DFT results

Si₂H₆ on Si-terminated tetragonal WSi₂(112) with 4.8 CH₃ nm⁻² preadsorbed, surface cell area 1.24 nm² by r2SCAN+rVV10//rev-vdW-DF2 (remark: the same calculation in rev-vdW-DF2 missed its lab check on clean surfaces) -> energy of adsorption (negative = exothermic) -0.26 eV, change in adsorption energy relative to the clean surface (positive = weaker binding) 0.12 eV
heavily titanium-doped GaN (P63mc, 2.78% of the gallium replaced, 1.2×10²¹ dopant atoms/cm³), neutral dopants repeated periodically, r2SCAN lattice constants of the undoped host, site symmetry m (Cs), SOC neglected by HSE06 on r2SCAN geometries (remark: not checked against measurements) -> calculated host Eg without dopants 3.199 eV
regular Al-O bond near the interface of an amorphous Al₂O₃ film on SnO(001), 1.5 Å into the amorphous Al2O3 from interface 1, total charge 0, reaction: Al-O + H2 → Al-H + H-O by HISS (remark: one path at one site in one model; not checked against measurements) -> formation energy of the initial state from the neutral site and gas-phase H₂ 0.39 eV, transition-state energy, ETS, with the bare neutral site and H₂ in the gas phase as the energy zero 0.86 eV, final-state energy relative to the isolated neutral site and gas-phase H₂ 0.17 eV
wurtzite CdS (P63mc) with In on 6.25% of the Cd sites (1.2×10²¹ cm⁻³), periodic array of neutral dopants, at the undoped r2SCAN+rVV10 lattice, no spin-orbit coupling by LAK on r2SCAN geometries (remark: not checked against measurements) -> rigid-band Fermi level above the CBM of the pristine host at the same electron density 1.285 eV, rigid-band density of states at the Fermi level of the undoped host at the same electron concentration 2.3e+21 per eV per cm³
the gas-phase abstraction Cu(Me-amd) + NH2 → Cu(CH3NC(CH3)NCH2) + NH3, Me-amd: N,N'-dimethylacetamidinate by ωB97X-D3(BJ) -> Cu Hirshfeld charge (first product) 0.34 e, new N–H bond length in the second product 1.01 angstrom, Mayer bond order of the new N-H bond in the second product 1.00, Hirshfeld partial charge q(N) in the second product -0.33 e
fluorinated α-Al₂O₃ (0001) surface with an F coverage of 10.2 nm⁻², ligand transfer F* + HCOOH → HCOO* + HF, which hands HCOO to a top Al atom (originally bonded to 2 O and 2 F), 1.37 nm² surface cell by r2SCAN+rVV10 (remark: the starting site has a lower form) -> O-Al separation at the saddle point (bond formed in the reaction) 1.93 angstrom, H-F separation at the saddle point (bond formed in the reaction) 1.27 angstrom, interatomic H-O distance in the activated complex (bond cleaved by the reaction) 1.13 angstrom, lower bound on ν‡, the imaginary frequency at the saddle point 581 cm^-1
silicon carbide in P6₃mc, no. 186, cleavage on the (01-12) plane, 4H polytype, a corrugated cut whose sides interlock by 0.10 Å, with C outermost on one side and Si on the other by r2SCAN (remark: on a k-mesh that may miss the band edges) -> calculated Eg with the two halves rigidly pulled apart by 1.05 Å 0.18 eV, calculated Eg with the two halves rigidly pulled apart by 1.4 Å 0.00 eV, calculated Eg with the two halves rigidly pulled apart by 1.9 Å 0.07 eV, calculated Eg with the two halves rigidly pulled apart by 2.6 Å 0.00 eV, calculated Eg with the two halves rigidly pulled apart by 3.6 Å 0.11 eV
Y-substituted wurtzite AlN (33.3% cation-site substitution), (0001) epitaxial film, biaxial strain of +2%, alloy modelled by one Al₃₂Y₁₆N₄₈ SQS, spatially uniform P reversal passing through hexagonal BN-like layers by PBEsol -> half the switched polarization along c 92.0 μC/cm²